Calculated properties

According to r²SCAN, a random fcc Cu0.75Au0.25 alloy has an average Bader charge of Au of -0.42 e and an average Bader charge of Cu of 0.14 e.